DFT results

With r2SCAN+rVV10, we obtain for bare GaAs(110) following chlorine adsorption, 5.9 × 10¹⁴ cm⁻² Cl added (1.35 nm² cell) (remark: a rebuilt layer, which a real surface needn't reach; from a provisional projection) a mean Cl-Ga ICOHP for added Cl bonded to 2 Ga of -4.19 eV and an average covalent bond order ICOBI between Cl and Ga for newly added Cl bonded to 2 Ga of 0.57.
Calculations on hydroxylated β-Ga2O3(010), with 5.8 terminal OH and 5.8 bridging OH per nm², after replacing 5.8 OH per nm² by Cl (1.37 nm² cell) with r2SCAN+rVV10 (remark: from a provisional projection) yield a mean Cl-Ga ICOHP for added Cl bonded to 1 Ga of -6.17 eV and an average covalent bond order ICOBI between Cl and Ga for newly added Cl bonded to 1 Ga of 0.76.
With r2SCAN+rVV10, we obtain for originally bare GaN(10-10) in which 3.0 N per nm² were replaced by 3 Cl apiece (0.99 nm² cell) (remark: a rebuilt layer, which a real surface needn't reach; from a provisional projection) a mean Cl-Ga ICOHP for added Cl bonded to 2 Ga of -4.63 eV and an average covalent bond order ICOBI between Cl and Ga for newly added Cl bonded to 2 Ga of 0.57.